At the DFT-r2SCAN level, a neutral O vacancy (4-fold site) in Sr3Sc2Cu2O5Se2 (I4/mmm) (28-atom cell, from the pure elements) shows an E_form of 6.77 eV.
At the DFT-r2SCAN level, a neutral Ni monovacancy (next to 8 Al, 2 Ni and 4 Rh) in Rh3CoNi3Al7 (P1, No. 1) (28-atom cell) shows an average displacement of first-nearest-neighbor atoms away from the defect site of -0.021 Å and a max. displacement of host atoms of 0.106 Å.
At the GAM level, a slab cut parallel to the (0001) plane of Fe2Co2Ge (about 12 Å thick (on the ordered crystal's own axes), with Mn for the outermost Fe) shows a computed energy gap of 0.00 eV.
At the rSCAN level, vanadium substituting for Mn (4-fold site) in Mn2PdNiSb2 (R3m, No. 160) (under +2% of biaxial strain in the (0001) plane ({111} on the underlying cubic axes), 25% V) shows a mean density of states in a window of roughly ±0.4 eV centred on E_F of 0.397 states/eV per atom, a spin polarization near E_F of 63.43 %, a total magnetic moment per cell of 14.38 μ_B and a largest local magnetic moment (spin contribution) of 4.062 μ_B.
At the DFT-HSE06 level, ScHfZn2 (P4/mmm, No. 123) (remark: doubtful: it includes the strain energy of another functional's geometry) shows a formation enthalpy of -0.29 eV per atom.
According to DFT-HSE06, a neutral interstitial H atom in Zn2CdTe3 (Cmc2_1, No. 36) (36-atom cell) has a computed widest band gap in the vicinity of the Fermi level of 0.820 eV, a computed energy gap between occupied and unoccupied states of 0.675 eV, a total magnetic moment per cell of 1 μ_B and a largest local magnetic moment (spin contribution) of 0.112 μ_B.
At the SOGGA level, Sc6Bi3SbTe2 (C2) (remark: doubtful: it includes the strain energy of another functional's geometry) shows an energy of mixing ΔE_mix (reference states: Sc3Sb2Te and Sc3Bi2Te, both in space group C2/c) of -0.090 meV/atom.
According to r²SCAN+D3(BJ)-ATM, a (0 1 0)-oriented surface of ordered Cd0.25Hg0.25Zn0.5Te (Cm, No. 8) (11.1 Å film) has an E_vac − E_CBM of 3.73 eV.
According to r²SCAN-L, Ba3Pd7Ag2 (C2/m, No. 12) has a mean density of states in a window of roughly ±0.4 eV centred on E_F of 0.290 states/eV per atom.
According to DFT-r2SCAN, a neutral Ga vacancy (site 1 of 6) in a sheet of Ga6Se5S (36-atom cell) (remark: doubtful) has a WF of 5.99 eV.
At the DFT-r2SCAN level, Y5Bi4Te (I4/m, No. 87) shows a cell parameter a of 9.952 Å and a cell parameter along the c axis of 6.291 Å.
According to DFT-HSE06, a (0 1 0)-oriented surface of Rb2Se5 (C2/m, No. 12) (12.7 Å film) has an ionization energy of 4.65 eV.
According to DFT-PBEsol, RbH4VO2F4 (C2/c, No. 15) has a largest local magnetic moment (spin contribution) of 1.585 μ_B.
At the DFT-PBEsol level, Sc5Rh6Ga (Immm, No. 71) shows a formation enthalpy of -0.98 eV per atom.
At the r²SCAN+D3(BJ)+SOC level, the (001) surface of SnGe2 (I41/amd) (13.5 Å film, hydrogen-capped) (remark: doubtful: it includes the strain energy of another functional's geometry) shows a surface formation energy with respect to the bulk and H2 molecules of 0.580 J/m².
According to DFT-PBEsol, a (0001)-oriented surface of ilmenite-type CoTiO3 (4.6 Å film) has a mean NN distance of 1.845 Å, a height difference between the highest and lowest nuclei in the film of 2.414 Å and a shortest interatomic distance of 1.819 Å.
At the SCAN+rVV10 level, a neutral Hf vacancy (site 2 of 2) in Pb3Hf2SnO9 (P3m1) (30-atom cell) (remark: doubtful: the moment doesn't fit the electron count, so bands are partly filled on this k-mesh) shows a total magnetic moment per cell of 2.869 μ_B and a largest local magnetic moment (spin contribution) of 0.729 μ_B.
According to DFT-PBEsol, AgCu2MnSe4 (I-42m, No. 121) has a mean density of states in a window of roughly ±0.4 eV centred on E_F of 0.527 states/eV per atom, a spin polarization near E_F of 45.38 % and a largest local magnetic moment (spin contribution) of 2.621 μ_B.
According to HISS, Mo substituting for Fe in FeIr3 (Pm-3m, No. 221) (25% Mo) has a mean density of states in a window of roughly ±0.4 eV centred on E_F of 0.452 states/eV per atom, a spin polarization near E_F of 10.35 %, a total magnetic moment per cell of 13.07 μ_B and a largest local magnetic moment (spin contribution) of 3.771 μ_B.
According to r²SCAN+D4, a neutral Au vacancy (12-fold site) in Au4Ag3Al (P4/mmm) (32-atom cell) has a mean density of states in a window of roughly ±0.4 eV centred on E_F of 0.273 states/eV per atom.
At the optB88-vdW level, the (110) surface of HfZr4C4N (I4/mmm) (9.3 Å film) shows a WF of 3.92 eV.
At the DFT-r2SCAN level, a (1 1 0)-oriented surface of V2NiCu (P4/mmm, No. 123) (7.0 Å film) shows a mean density of states in a window of roughly ±0.2 eV centred on E_F of 1.118 states/eV per atom.
According to DFT-PBEsol, ordered CaZn0.5Cd0.5As0.25P0.75 (Pm, No. 6) has a mean atomic volume of 22.4 A^3/atom.
At the HISS level, a slab cut parallel to the (110) plane of MnPtCuAl (about 11 Å thick, with Ga for the outermost Al) shows a magnetic moment of 1.12 μB per atom.
According to DFT-r2SCAN, CdHgZnS3 (Pmm2) has a cell parameter a of 4.022 Å, a b-axis lattice constant of 12.15 Å and a cell parameter along the c axis of 5.759 Å.
At the DFT-r2SCAN level, a (1 0 0)-oriented surface of Zn2TaN3 (Cmc2_1, No. 36) (4.9 Å film) shows an ionization energy of 5.58 eV.
At the rVV10 level, a neutral Sn antisite on the S site (site 9 of 9) in TiSn4S9Se (P1, No. 1) (30-atom cell, from the pure elements) shows an E_form of 1.29 eV.
At the DFT-r2SCAN level, a neutral Pt monovacancy in CaPt3B (P-31m, No. 162) (30-atom cell) shows a mean density of states in a window of roughly ±0.4 eV centred on E_F of 0.309 states/eV per atom.
According to DFT-r2SCAN, a neutral O monovacancy in cubic SrTiO3 (Pm-3m, No. 221) (40-atom cell) has an average displacement of first-nearest-neighbor atoms away from the defect site of 0.081 Å and a max. displacement of host atoms of 0.106 Å.
According to DFT-PBEsol, Fe7Ni (R-3m, No. 166) has a mean density of states in a window of roughly ±0.4 eV centred on E_F of 1.070 states/eV per atom, a spin polarization near E_F of -8.49 % and a largest local magnetic moment (spin contribution) of 2.524 μ_B.
At the DFT-PBEsol level, a (10-10)-oriented surface of Zr2Ge (P-62m, No. 189) (19.2 Å film) shows a γ_surf of 2.05 J/m².
According to DFT-r2SCAN, Sb substituting for As in Cu3AsTe4 (Pmn2_1, No. 31) (1 in 4) has an energy of substitution of -0.16 eV.